Computed values

Crystal	Space group	System	Theory	Work function [eV]
NiPdGe(1 0 0) surface	Pmn21	7.8 Å film	DFT (r2SCAN)	4.81